{"compound": "BeCdSeTe", "space_group": "Pmm2", "method": "PET-MAD-S 1.6 (machine-learned potential)", "remark": "without LO-TO splitting", "maximum zone-center phonon frequency (no LO-TO splitting) [cm^-1]": 461}
{"compound": "BaSe2S", "space_group": "P-421m, no. 113", "system": "-1% uniaxial strain along [100]", "method": "DFT-r2SCAN", "remark": "without LO-TO splitting", "maximum zone-center phonon frequency (no LO-TO splitting) [cm^-1]": 366}
{"compound": "RbAgCdTe2", "space_group": "I-4m2", "method": "DFT-PBEsol", "remark": "without LO-TO splitting", "maximum zone-center phonon frequency (no LO-TO splitting) [cm^-1]": 144}
{"compound": "AlCdRhIr", "space_group": "F-43m, no. 216", "method": "LDA+SOC", "remark": "without LO-TO splitting", "maximum zone-center phonon frequency (no LO-TO splitting) [cm^-1]": 264}